{"formula": "ordered In0.2Ga0.4Al0.4As", "sg": "No. 8", "xc": "PBE+D3(BJ)", "remark": "doubtful: it includes the strain energy of another functional's geometry", "E_form [eV per atom]": -0.31}